DFT results

According to r2SCAN, CoSbTe in Pmn21 has a magnetization M of 0.0 μB per atom.
At the r2SCAN level, In₂GeO₂ in Immm, no. 71 shows a magnetization M of 0.0 μB per atom.
At the r2SCAN level, Hf₃In₂Ga in P2₁, no. 4 shows a magnetization M of 0.0 μB per atom.
According to r2SCAN, La₂Yb₂Te₅ in C2/m, no. 12 has a magnetization M of 0.0 μB per atom.